Simulation summary

At the GLLB-SC level, Y3GaN4 [Cmmm] (on the lattice of Y3InN4) shows a computed smallest valence-to-conduction band gap at the same k-point of 1.925 eV.